Computed values

1. adsorbate-free Pt(111), one impact of a neutral 6.8 eV Xe atom, projectile launched 45° from the normal, aimed to miss one top-layer platinum atom by 0.92 Å and another by 1.05 Å, 0 K substrate, depths taken from the highest host atom, negative above it: r2SCAN molecular dynamics (remark: one trajectory, not a mean) change in potential energy ΔU at t = 123.1 fs 3.30 eV, change in potential energy ΔU at t = 140.4 fs 1.72 eV, change in potential energy ΔU at t = 199.7 fs 1.79 eV, change in potential energy ΔU at t = 228.5 fs 2.10 eV, change in potential energy ΔU at t = 257.2 fs 1.83 eV, change in potential energy ΔU at t = 315.1 fs 1.48 eV
2. pristine AlN(10-10), surface Al atom (bonded to 3 N, and to C of the adsorbate; 0.2 Å above the adsorbate-free surface's top heavy atom) beside reacted SiMe3(NMe2) (split into C4H12NSi (on Al and N) and CH3 (on Al)), at a coverage of 1.08/nm²: r2SCAN ΔSCF on r2SCAN+rVV10 geometries (remark: its lab check passed, but had no case like this; its calibration, in a metal, may not carry over; other products may be lower) Al 2p3/2 binding energy (referenced to the vacuum level of the adsorbate-free surface, calibrated to one measured line) 77.97 eV
3. F-terminated amorphous Al2O3 (7.2 F nm⁻²), C atom (in C2H6Ga; bonded to 3 H and Ga; one of 2 alike) of reacted GaMe3 (split into C2H6Ga (on F) and CH3 (on Al)), at a coverage of 0.90/nm²: HSE06 ΔSCF on r2SCAN+rVV10 geometries (remark: not checked against measurements; one small patch, and a learned potential made the glass; the surface is metastable, as it has a lower form; other products may be lower) C 1s core-level shift relative to C bonded to 3 H and Ga in gas-phase GaMe3 1.37 eV
4. interstitial Sn in amorphous SiO2, defect charge +1, E_F at mid-gap, mean over cells (lowest-energy site in each): DD-PBE0 on r2SCAN geometries (remark: not checked against measurements; a learned potential made the glass) E_sol vs. isolated Sn atom -1.36 eV
5. amorphous SiO2 with free OH at a surface density of 1.4 groups/nm², one impact of a neutral 25 eV Ar atom, incident along the normal, aimed at a point 0.1 Å from the highest Si atom, on a line that passes 1.28 Å from O at the top and 1.96 Å from H 0.1 Å above the top, slab at 0 K, depths below the host's highest atom, negative above it: r2SCAN molecular dynamics (remark: one trajectory, not a mean; a learned potential made the glass) change in potential energy ΔU at t = 1.2 fs -0.02 eV, change in potential energy ΔU at t = 7.1 fs 0.13 eV, change in potential energy ΔU at t = 13.1 fs 1.38 eV, change in potential energy ΔU at t = 19.4 fs 5.61 eV, change in potential energy ΔU at t = 28.3 fs 11.99 eV, change in potential energy ΔU at t = 49.3 fs 11.33 eV
6. near-interface Ga dangling bond with three N back-bonds at Si3N4 on both polar faces of GaN, 0.6 Å into the GaN from interface 1, the Ga face, (0001), of GaN against Si3N4, total charge +1, reaction: Ga-H + H on an anion → bare Ga + H2: HSE (remark: one path at one site in one model; not checked against measurements) ΔE‡ (forward) 1.37 eV, reverse activation energy 0.36 eV, energy of reaction (final minus initial state) 1.00 eV
7. [Ir(NH3)5(H2O)]³⁺(aq) + NH3(aq) ⇌ [Ir(NH3)6]³⁺(aq) + H2O: DLPNO-CCSD(T)/CBS//B3LYP-D4 plus ωB97M-V/SMD solvation with no outer waters (remark: the same calculation in ωB97M-V/SMD missed its lab check; the method's mean absolute error on like measurements is 9.5 log units) log₁₀ K_bind (25 °C) 12.0
8. monoclinic (P21/c) HfO2 with La on 12.5% of the cation sites and Nb on 12.5% of the cation sites, stress-free, one quasi-random Hf24La4Nb4O64 cell: LDA (remark: not checked against measurements) relative energy with respect to the ferroelectric Pca2_1 phase -0.2 meV per formula unit
9. 5-atom tungsten cluster on the (0001) surface of titanium, lowest total energy among the structures sampled, no cluster-surface reaction: GGA-PBEsol (remark: the same calculation in r2SCAN+rVV10 missed its lab check; the program warned about an electronic state; the slab's magnetism may be an artefact) energy per metal atom referenced to the bulk phase of the metal 1.40 eV, energy released per atom on forming the adsorbed cluster from free gas-phase atoms (positive if exothermic) 7.75 eV
10. gaseous RhOF2, name: difluorooxorhodium: binary-encounter-Bethe (BEB) theory on Hartree-Fock orbitals with an ωB97M-V threshold (remark: not checked against measurements; Hartree-Fock's electronic state may differ from DFT's) total electron-impact ionization cross section at 100 eV 7.05 Å², total electron-impact ionization cross section at 200 eV 6.51 Å², total electron-impact ionization cross section at 500 eV 4.33 Å², total electron-impact ionization cross section at 1000 eV 2.76 Å²
11. two-atom system of uncharged Ca and In in free space, lowest-energy electronic solution found, vs. two non-interacting atoms: scalar-relativistic LDA (remark: not checked against measurements) two-body interaction energy at 1.2 Å separation 68.45 eV, two-body interaction energy at 1.3 Å separation 46.98 eV, two-body interaction energy at 1.4 Å separation 32.35 eV, two-body interaction energy at 1.5 Å separation 22.39 eV, two-body interaction energy at 1.6 Å separation 15.51 eV, two-body interaction energy at 1.8 Å separation 7.416 eV
12. the gas-phase dissociation RuMeCl2⁻ → RuCl2 + CH3⁻: ωB97M-V//ωB97X-D3(BJ) (remark: not checked against measurements) reaction energy for dissociation at 0 K 4.44 eV
13. [SnF3(OH)]2- in aqueous media, disphenoidal geometry, multiplicity 1: ωB97M-V/SMD//B3LYP-D4 with 12 explicit outer waters combined IAO charge of all outer-sphere H2O molecules -0.60 e
14. TaPtTe5 in Cmcm, r2SCAN structure, axes a < b < c: HSE06 + Boltzmann transport with a constant mean free path (remark: not checked against measurements; without dispersion, so weakly bound layers or chains may lie too far apart) relative resistivity change in a transverse magnetic field (orbital effect, averaged over three axes, B times mean free path of 100 T nm) 2.7 %, relative resistivity change in a transverse magnetic field (orbital effect, averaged over three axes, B times mean free path of 1000 T nm) 65 %, ordinary (orbital) longitudinal magnetoresistance averaged over three axes at a field–mean-free-path product of 100 T nm 1.4 %, ordinary (orbital) longitudinal magnetoresistance averaged over three axes at a field–mean-free-path product of 1000 T nm 16 %
15. zinc-blende indium arsenide, Li substitutional on In, charge state -2, free-carrier scattering neglected, defect concentration 1 × 10²⁰ cm⁻³: r2SCAN + T-matrix and Boltzmann transport (remark: this method missed its lab check on dopants that give free carriers; the change in the bonds probably reaches beyond the atoms calculated; the host's gap nearly or wholly closes in this functional) average defect scattering rate of 0.5 THz phonons from mass contrast alone 0.052 ns⁻¹, average defect scattering rate of 1 THz phonons from mass contrast alone 1.0 ns⁻¹, average defect scattering rate of 1.5 THz phonons from mass contrast alone 8.9 ns⁻¹, average defect scattering rate of 2 THz phonons from mass contrast alone 48 ns⁻¹
16. one added water molecule (whole or as two hydroxyls) in amorphous Ga-Zn oxide (Ga:Zn = 2:1), at a site beside a void where it rests at charge 0 as two hydroxyls, with O bonded to Zn at 2.03 Å, Zn at 2.10 Å, Zn at 2.11 Å, and O bonded to Ga at 1.88 Å, Zn at 2.09 Å, Fermi level at the conduction band minimum, against water vapour: HSE06 (relaxed in HSE06) (remark: a learned potential made the glass; not checked against measurements, and a related check on crystals missed; without dispersion; one site in one model) ΔE_f (charge 0) -0.58 eV
17. amorphous InGaZnO4 (quenching rate = 270 K/ps) with one O atom replaced by N, where the host O had one 1.93 Å bond to Zn and two bonds to In of 2.06 and 2.13 Å: HSE (remark: a learned potential made the glass; not checked against measurements, and a related check on crystals missed; one site in one model; includes a lasting rearrangement of the glass) transition level (1-/1+) above E_v 2.03 eV
18. (0001)-oriented β-Si3N4 with 6.0 NH2 and 6.0 NH surface species per nm², band of the antisymmetric deformation of CH3 bonded to O (mixed with the antisymmetric deformation of CH3 bonded to C; 2 modes per cell) at the reacting site after the step N-H* + Hf(MeCp)2Me(OMe) → N-Hf(MeCp)2(OMe)* + CH4, cell area 1.5 nm²: GGA-PBEsol (remark: such values missed their lab check in r2SCAN+rVV10; the product may have lower forms) mean harmonic wavenumber weighted by IR intensity 1412 1/cm
19. two-atom system of uncharged Ba and Re in free space, in the lowest electronic state located: scalar-relativistic r2SCAN HOMO eigenvalue at an interatomic distance of 0.9 Å -2.33 eV, HOMO eigenvalue at an interatomic distance of 1 Å -2.74 eV, HOMO eigenvalue at an interatomic distance of 1.1 Å -3.94 eV, HOMO eigenvalue at an interatomic distance of 1.2 Å -5.08 eV, HOMO eigenvalue at an interatomic distance of 1.3 Å -4.51 eV, HOMO eigenvalue at an interatomic distance of 1.4 Å -4.35 eV
20. substrate-free brookite-type TiO2 film ((001) orientation, 3 cation layers), indexing cell: 9.2 × 5.4 × 5.1 Å, adsorbates: none: r2SCAN+rVV10 (remark: not checked against measurements; it may have no barrier to the lower form; only metastable) in-plane surface stress τ in the direction of the 5.44 Å cell vector (positive in tension) 2.68 N/m, surface stress perpendicular to the 5.44 Å cell edge (tensile positive) 1.90 N/m, unsigned shear surface stress along the cell's 5.44 Å side 0.02 N/m
21. two-atom system of uncharged K and Ca in free space, lowest-energy electronic solution found, vs. two non-interacting atoms: scalar-relativistic LDA (remark: not checked against measurements) two-body interaction energy at 1.1 Å separation 64.94 eV, two-body interaction energy at 1.2 Å separation 45.92 eV, two-body interaction energy at 1.3 Å separation 32.73 eV, two-body interaction energy at 1.4 Å separation 23.46 eV, two-body interaction energy at 1.5 Å separation 16.86 eV, two-body interaction energy at 1.6 Å separation 12.17 eV
22. amorphous In-Ga-Zn oxide (In:Ga:Zn = 1:3:6), O atom (of a hydroxyl; neighbours Ga at 2.01 Å (which has 4 O), Zn at 2.07 Å (4 O), In at 2.27 Å (5 O); H at 1.013 Å; 1.01 Å from the defect) at interstitial H (charge +1; as a hydroxyl; nearest metals Ga at 2.4 Å, In at 2.6 Å, In at 2.6 Å, Zn at 2.7 Å and Zn at 2.9 Å), 1 eV broadening, energy scale calibrated to ZnO's measured peak: r2SCAN with half a core hole (remark: such values missed their lab check; a learned potential made the glass) O K-edge absorption onset at a cross section of 0.25 Mb 533.32 eV, centroid energy of the O K-edge absorption spectrum between 528 and 548 eV 540.30 eV, position of the 1st of 2 absorption peaks at the O K edge 537.2 eV, position of the 2nd of 2 oxygen K-edge absorption peaks 540.7 eV
23. Ru(0001) (clean surface), reaction Hf(NMe2)4 → Hf(NMe2)3* + NMe2* (Hf(NMe2)4 = tetrakis(dimethylamido)hafnium) at a full inhibitor layer of pivalic acid (bound by tBuCOOH → C5H9O2* + ½ H2; 3.8 per nm²), less one molecule per cell,, A = 1.57 nm², P = 10 Pa: transition-state theory on r2SCAN+rVV10 (remark: not checked against measurements; from a constrained structure, not a true saddle; the final products' energy is unknown; the inhibitors move aside, over an unknown barrier; with estimated vibrations) log10(r_net / s⁻¹) per site at 150 °C, competing reactions neglected -32.6, log10(r_net / s⁻¹) per site at 250 °C, competing reactions neglected -27.6, log10(r_net / s⁻¹) per site at 350 °C, competing reactions neglected -24.2
24. monoclinic zirconia, diffusion of interstitial Ru, path: the lowest for long-range travel along one line, charge +4: GGA-PBEsol (remark: not checked against measurements) barrier height for migration 2.85 eV